* low-density amorphous InGaZnO4 (5.24 g/cm³), O atom (bonded to 2 In and 1 Ga; 3.02 Å from the defect) at an O vacancy holding two H (charge +2; as one H on metal and a hydroxyl; the missing O was bonded to 2 In and 2 Zn; nearest metals Zn at 1.9 Å, Zn at 2.0 Å, In at 2.3 Å, In at 2.7 Å and Ga at 3.5 Å): r²SCAN (remark: such values missed their lab check; a learned potential made the glass) quadrupole coupling C_Q of ¹⁷O 4.88 MHz, field-gradient asymmetry η 0.23